Compound & Space group & System & Method & Remark & Result \\
\hline
MnK$_2$Br$_4$ & I4/mmm & lattice fixed to that of Rb$_2$MnBr$_4$ & r²SCAN & - & Voigt–Reuss–Hill shear modulus 7.99 GPa; E$_{VRH}$ 20.18 GPa; elastic stiffness coefficient c$_{11}$ 31.19 GPa; elastic stiffness coefficient c$_{12}$ 6.29 GPa; elastic stiffness coefficient c$_{13}$ 7.77 GPa; elastic stiffness coefficient c$_{33}$ 22.65 GPa \\
ordered Mg$_{0.25}$Hg$_{0.25}$Zn$_{0.5}$S & I-42m & - & MACE-MPA-0 (machine-learned potential) & - & Voigt–Reuss–Hill shear modulus 23.52 GPa; E$_{VRH}$ 62.46 GPa; elastic stiffness coefficient c$_{11}$ 75.94 GPa; elastic stiffness coefficient c$_{12}$ 50.18 GPa; elastic stiffness coefficient c$_{13}$ 52.24 GPa; elastic stiffness coefficient c$_{33}$ 83.28 GPa \\
Ti$_2$Te & P6$_3$/mmc & - & PET-OMat-S (machine-learned potential) & - & Voigt–Reuss–Hill shear modulus 48.95 GPa; E$_{VRH}$ 123.6 GPa; elastic stiffness coefficient c$_{11}$ 123.8 GPa; elastic stiffness coefficient c$_{12}$ 52.24 GPa; elastic stiffness coefficient c$_{13}$ 64.46 GPa; elastic stiffness coefficient c$_{33}$ 193.9 GPa \\
FeCo4Cu3 & Pmmm & - & EAM (force field) & - & Voigt–Reuss–Hill shear modulus 56.07 GPa; E$_{VRH}$ 148.8 GPa; VRH Poisson's ratio 0.327; longitudinal acoustic velocity (polycrystalline average) 4.988 km/s; polycrystalline transverse sound velocity 2.532 km/s; Debye characteristic temperature from elastic data 374.9 K \\
PdZr$_2$S$_6$ & P-1 & - & SevenNet-0+D3(BJ) (machine-learned potential) & doubtful: it relaxed to a cell whose proportions differ from the given one's by over 8% & Voigt–Reuss–Hill shear modulus 23.49 GPa; E$_{VRH}$ 61.65 GPa; VRH Poisson's ratio 0.312 \\
Pt4Cd3Al & I4/mmm & - & SevenNet-0 (machine-learned potential) & - & Voigt–Reuss–Hill shear modulus 15.95 GPa; E$_{VRH}$ 46.21 GPa; elastic stiffness coefficient c$_{11}$ 168.5 GPa; elastic stiffness coefficient c$_{12}$ 136.6 GPa; elastic stiffness coefficient c$_{13}$ 163.6 GPa; elastic stiffness coefficient c$_{33}$ 185.6 GPa \\
ordered Zr$_{0.5}$Ti$_{0.5}$FeIrAl & P-4m2 & - & PET-OMat-S (machine-learned potential) & - & Voigt–Reuss–Hill shear modulus 103.0 GPa; E$_{VRH}$ 262.7 GPa; elastic stiffness coefficient c$_{11}$ 329.9 GPa; elastic stiffness coefficient c$_{12}$ 127.5 GPa; elastic stiffness coefficient c$_{13}$ 124.9 GPa; elastic stiffness coefficient c$_{33}$ 334.5 GPa \\
CdKCl$_2$Br & P4/mmm & - & PET-OMAD-S+D3(BJ) (machine-learned potential) & - & Voigt–Reuss–Hill shear modulus 14.20 GPa; E$_{VRH}$ 37.58 GPa; elastic stiffness coefficient c$_{11}$ 70.22 GPa; elastic stiffness coefficient c$_{12}$ 19.86 GPa; elastic stiffness coefficient c$_{13}$ 18.36 GPa; elastic stiffness coefficient c$_{33}$ 66.05 GPa \\
CdZn4SSe4 & I-4m2 & - & PET-OMat-S (machine-learned potential) & - & Voigt–Reuss–Hill shear modulus 24.76 GPa; E$_{VRH}$ 64.59 GPa; elastic stiffness coefficient c$_{11}$ 93.74 GPa; elastic stiffness coefficient c$_{12}$ 25.55 GPa; elastic stiffness coefficient c$_{13}$ 44.86 GPa; elastic stiffness coefficient c$_{33}$ 77.31 GPa \\
Al$_5$Cu$_2$Ta & I4/mmm & - & MACE-MPA-0 (machine-learned potential) & - & Voigt–Reuss–Hill shear modulus 65.44 GPa; E$_{VRH}$ 170.3 GPa; elastic stiffness coefficient c$_{11}$ 214.6 GPa; elastic stiffness coefficient c$_{12}$ 110.4 GPa; elastic stiffness coefficient c$_{13}$ 112.7 GPa; elastic stiffness coefficient c$_{33}$ 189.0 GPa \\
Ni$_5$PdPtMn & P4/mmm & - & PET-OMat-S (machine-learned potential) & - & Voigt–Reuss–Hill shear modulus 80.51 GPa; E$_{VRH}$ 210.4 GPa; elastic stiffness coefficient c$_{11}$ 260.6 GPa; elastic stiffness coefficient c$_{12}$ 147.8 GPa; elastic stiffness coefficient c$_{13}$ 149.9 GPa; elastic stiffness coefficient c$_{33}$ 223.5 GPa \\
Lu$_2$C & P-3m1 & - & PET-OMat-S (machine-learned potential) & - & Voigt–Reuss–Hill shear modulus 28.98 GPa; E$_{VRH}$ 74.85 GPa; elastic stiffness coefficient c$_{11}$ 156.6 GPa; elastic stiffness coefficient c$_{12}$ 41.99 GPa; elastic stiffness coefficient c$_{13}$ 10.65 GPa; elastic stiffness coefficient c$_{33}$ 112.8 GPa \\
AlBr$_2$I & C2/m & - & rev-vdW-DF2 & - & Voigt–Reuss–Hill shear modulus 10.65 GPa; E$_{VRH}$ 27.04 GPa; VRH Poisson's ratio 0.269 \\
Cu$_5$Ag$_2$ & I4/mmm & I4/mmm symmetry prior to optimization & EAM (force field) & - & Voigt–Reuss–Hill shear modulus 44.87 GPa; E$_{VRH}$ 121.4 GPa; elastic stiffness coefficient c$_{11}$ 226.4 GPa; elastic stiffness coefficient c$_{12}$ 85.88 GPa; elastic stiffness coefficient c$_{13}$ 123.3 GPa; elastic stiffness coefficient c$_{33}$ 143.8 GPa \\
Pt$_8$Mg & I4/mmm & - & EAM (force field) & - & Voigt–Reuss–Hill shear modulus 53.51 GPa; E$_{VRH}$ 149.4 GPa; elastic stiffness coefficient c$_{11}$ 308.5 GPa; elastic stiffness coefficient c$_{12}$ 183.9 GPa; elastic stiffness coefficient c$_{13}$ 218.7 GPa; elastic stiffness coefficient c$_{33}$ 306.7 GPa \\
Cu$_3$Cr & I4/mmm & - & PET-OMat-S (machine-learned potential) & - & Voigt–Reuss–Hill shear modulus 49.51 GPa; E$_{VRH}$ 130.2 GPa; frequency of the highest optical mode at Γ in the computed cell 253.0 1/cm; VRH Poisson's ratio 0.314; longitudinal acoustic velocity (polycrystalline average) 4.785 km/s; polycrystalline transverse sound velocity 2.490 km/s \\
ordered TiCuGe$_{0.5}$Si$_{0.5}$Sb & P-4m2 & lattice fixed to that of Zr$_2$Cu$_2$GeSiSb$_2$ & PET-OMat-S (machine-learned potential) & - & Voigt–Reuss–Hill shear modulus 27.26 GPa; E$_{VRH}$ 71.61 GPa; elastic stiffness coefficient c$_{11}$ 105.2 GPa; elastic stiffness coefficient c$_{12}$ 60.07 GPa; elastic stiffness coefficient c$_{13}$ 47.86 GPa; elastic stiffness coefficient c$_{33}$ 71.48 GPa \\
Hg5ZnS2Te4 & P3m1 & - & r²SCAN & - & Voigt–Reuss–Hill shear modulus 14.39 GPa; E$_{VRH}$ 39.03 GPa; elastic stiffness coefficient c$_{11}$ 67.93 GPa; elastic stiffness coefficient c$_{12}$ 33.83 GPa; elastic stiffness coefficient c$_{13}$ 31.39 GPa; elastic stiffness coefficient c$_{33}$ 79.79 GPa \\
GaCdCuIr & I-4m2 & - & PET-MAD-S 1.6 (machine-learned potential) & - & Voigt–Reuss–Hill shear modulus 28.98 GPa; E$_{VRH}$ 81.83 GPa; elastic stiffness coefficient c$_{11}$ 167.8 GPa; elastic stiffness coefficient c$_{12}$ 140.7 GPa; elastic stiffness coefficient c$_{13}$ 147.7 GPa; elastic stiffness coefficient c$_{33}$ 194.3 GPa \\
InGa2Al3P6 & R3 & - & GFN1-xTB (tight binding) & - & Voigt–Reuss–Hill shear modulus 35.18 GPa; E$_{VRH}$ 90.50 GPa; elastic stiffness coefficient c$_{11}$ 122.3 GPa; elastic stiffness coefficient c$_{12}$ 51.15 GPa; elastic stiffness coefficient c$_{13}$ 36.36 GPa; elastic stiffness coefficient c$_{33}$ 143.4 GPa \\
PbRhSc & Pnma & - & MACE-MPA-0 (machine-learned potential) & - & Voigt–Reuss–Hill shear modulus 22.36 GPa; E$_{VRH}$ 61.21 GPa; VRH Poisson's ratio 0.369; longitudinal acoustic velocity (polycrystalline average) 3.385 km/s; polycrystalline transverse sound velocity 1.542 km/s; Debye characteristic temperature from elastic data 187.9 K \\
PdRb$_2$S$_2$ & Cmc2$_1$ & - & PET-OMat-S (machine-learned potential) & - & Voigt–Reuss–Hill shear modulus 11.19 GPa; E$_{VRH}$ 29.90 GPa; VRH Poisson's ratio 0.336; longitudinal acoustic velocity (polycrystalline average) 3.347 km/s; polycrystalline transverse sound velocity 1.662 km/s; Debye characteristic temperature from elastic data 182.9 K \\
HfTa4N4 & I4/m & - & PET-OMat-S (machine-learned potential) & - & Voigt–Reuss–Hill shear modulus 137.1 GPa; E$_{VRH}$ 355.5 GPa; elastic stiffness coefficient c$_{11}$ 500.8 GPa; elastic stiffness coefficient c$_{12}$ 206.4 GPa; elastic stiffness coefficient c$_{13}$ 155.0 GPa; elastic stiffness coefficient c$_{33}$ 587.1 GPa \\
Ru$_2$LaAsP & I4mm & - & PET-OMat-S (machine-learned potential) & - & Voigt–Reuss–Hill shear modulus 49.61 GPa; E$_{VRH}$ 127.8 GPa; elastic stiffness coefficient c$_{11}$ 229.3 GPa; elastic stiffness coefficient c$_{12}$ 100.2 GPa; elastic stiffness coefficient c$_{13}$ 68.36 GPa; elastic stiffness coefficient c$_{33}$ 92.13 GPa \\
ordered Sn$_{0.25}$Si$_{0.75}$ & P-4m2 & - & GGA-PBEsol & - & Voigt–Reuss–Hill shear modulus 45.97 GPa; E$_{VRH}$ 114.7 GPa; elastic stiffness coefficient c$_{11}$ 143.3 GPa; elastic stiffness coefficient c$_{12}$ 30.43 GPa; elastic stiffness coefficient c$_{13}$ 52.75 GPa; elastic stiffness coefficient c$_{33}$ 122.0 GPa \\
V2Fe3Pt3 & Pmmm & - & MACE-MPA-0 (machine-learned potential) & - & Voigt–Reuss–Hill shear modulus 106.0 GPa; E$_{VRH}$ 271.4 GPa; VRH Poisson's ratio 0.280; longitudinal acoustic velocity (polycrystalline average) 5.128 km/s; polycrystalline transverse sound velocity 2.835 km/s; Debye characteristic temperature from elastic data 395.4 K \\
In2Al3As4Bi & I-4m2 & - & PET-MAD-S 1.6 (machine-learned potential) & - & Voigt–Reuss–Hill shear modulus 29.48 GPa; E$_{VRH}$ 75.61 GPa; elastic stiffness coefficient c$_{11}$ 100.5 GPa; elastic stiffness coefficient c$_{12}$ 27.37 GPa; elastic stiffness coefficient c$_{13}$ 45.27 GPa; elastic stiffness coefficient c$_{33}$ 84.29 GPa \\
InPdSr & Pnma & - & SevenNet-l3i5 (machine-learned potential) & - & Voigt–Reuss–Hill shear modulus 12.46 GPa; E$_{VRH}$ 34.50 GPa; VRH Poisson's ratio 0.384; longitudinal acoustic velocity (polycrystalline average) 3.157 km/s; polycrystalline transverse sound velocity 1.368 km/s; Debye characteristic temperature from elastic data 156.0 K \\
Al$_5$NPAs$_3$ & Imm2 & - & MACE-MPA-0 (machine-learned potential) & - & Voigt–Reuss–Hill shear modulus 33.15 GPa; E$_{VRH}$ 88.84 GPa; VRH Poisson's ratio 0.340; calculated Vickers hardness (empirical relation) 5.006 GPa; longitudinal acoustic velocity (polycrystalline average) 6.322 km/s; polycrystalline transverse sound velocity 3.114 km/s \\
NbZrAl4 & F-43m & - & PET-OMAD-S (machine-learned potential) & - & Voigt–Reuss–Hill shear modulus 84.61 GPa; E$_{VRH}$ 204.6 GPa; elastic stiffness coefficient c$_{11}$ 232.8 GPa; elastic stiffness coefficient c$_{12}$ 59.44 GPa; elastic stiffness coefficient c$_{44}$ 83.26 GPa; VRH Poisson's ratio 0.209 \\
Ti10Mn8FeMo & I4/mmm & - & MACE-MPA-0 (machine-learned potential) & - & Voigt–Reuss–Hill shear modulus 64.51 GPa; E$_{VRH}$ 171.2 GPa; elastic stiffness coefficient c$_{11}$ 247.6 GPa; elastic stiffness coefficient c$_{12}$ 150.3 GPa; elastic stiffness coefficient c$_{13}$ 98.28 GPa; elastic stiffness coefficient c$_{33}$ 294.4 GPa \\
Bi$_2$FeF$_8$ & C2/m & - & PET-OMat-S (machine-learned potential) & - & Voigt–Reuss–Hill shear modulus 26.35 GPa; E$_{VRH}$ 68.16 GPa; VRH Poisson's ratio 0.293; longitudinal acoustic velocity (polycrystalline average) 3.805 km/s; polycrystalline transverse sound velocity 2.058 km/s; Debye characteristic temperature from elastic data 276.2 K \\